At the DFT (r2SCAN) level, PuNi3-type ThFe$_{3}$ shows a sizes of spin moments (with spin-orbit coupling, Th) of 0.44 μB and a net spin moment (with spin-orbit coupling) of 6.54 μB per formula unit.
At the r2SCAN+rVV10 level, monoclinic Tl$_{4}$PaSe$_{4}$ in C2/m, no. 12 shows a sizes of spin moments (with spin-orbit coupling, Pa) of 0.87 μB.
At the DFT (r2SCAN) level, Ti6CoSb2 in P-62m shows a sizes of spin moments (with spin-orbit coupling, Co) of 0.39 μB.
According to r2SCAN+rVV10, CsLiPaTe3 in P21/m has a sizes of spin moments (with spin-orbit coupling, Pa) of 0.95 μB.
At the r2SCAN+rVV10 level, monoclinic Rb$_{2}$LaNpTe$_{4}$ in P2/m, no. 10 shows a sizes of spin moments (with spin-orbit coupling, Np) of 3.71 μB.
At the DFT (r2SCAN) level, orthorhombic Sr$_{2}$PuO$_{4}$ in Pbam, no. 55 shows a sizes of spin moments (with spin-orbit coupling, Pu) of 3.33 μB.
At the r2SCAN+rVV10 level, monoclinic Rb$_{2}$NpBr$_{4}$F$_{2}$ in C2/m, no. 12 shows a sizes of spin moments (with spin-orbit coupling, Np) of 2.39 μB.
According to r2SCAN+U, rhombohedral EuPuF$_{6}$ in R$\bar{3}$m, no. 166 has a sizes of spin moments (with spin-orbit coupling, Eu) of 6.25 μB, a sizes of spin moments (with spin-orbit coupling, Pu) of 3.87 μB and a net spin moment (with spin-orbit coupling) of 10.84 μB per formula unit.
At the DFT (r2SCAN) level, monoclinic Sc$_{2}$CoSn$_{2}$ in C2/m, no. 12 shows a sizes of spin moments (with spin-orbit coupling, Sc) of 0.12 μB and a sizes of spin moments (with spin-orbit coupling, Co) of 0.92 μB.
At the DFT (r2SCAN) level, Li2UNp2S6 in C2/m shows a sizes of spin moments (with spin-orbit coupling, U) of 1.95 μB, a sizes of spin moments (with spin-orbit coupling, Np) of 3.40 μB and a net spin moment (with spin-orbit coupling) of 9.64 μB per formula unit.
According to r2SCAN+rVV10, orthorhombic BaNiUSe$_{3}$ in Cmcm, no. 63 has a sizes of spin moments (with spin-orbit coupling, Ni) of 0.36 μB, a sizes of spin moments (with spin-orbit coupling, U) of 2.03 μB and a net spin moment (with spin-orbit coupling) of 1.91 μB per formula unit.
According to r2SCAN+rVV10, monoclinic NaUBr$_{6}$ in C2/c, no. 15 has a sizes of spin moments (with spin-orbit coupling, U) of 1.10 μB.
According to r2SCAN+rVV10, trigonal LiInNpCl$_{6}$ in P$\bar{3}$1c, no. 163 has a sizes of spin moments (with spin-orbit coupling, Np) of 2.73 μB and a net spin moment (with spin-orbit coupling) of 2.87 μB per formula unit.
At the r2SCAN+U level, Fr2MoF5 in P4/mmm shows a sizes of spin moments (with spin-orbit coupling, Mo) of 1.72 μB.
According to DFT (r2SCAN), tetragonal Fe$_{2}$PdPt$_{9}$ in P4/mmm, no. 123 has a sizes of spin moments (with spin-orbit coupling, Fe) of 3.53 μB and a net spin moment (with spin-orbit coupling) of 9.67 μB per formula unit.
According to r2SCAN+rVV10, PuSbOS2 in P21/m has a sizes of spin moments (with spin-orbit coupling, Pu) of 4.00 μB and a net spin moment (with spin-orbit coupling) of 4.62 μB per formula unit.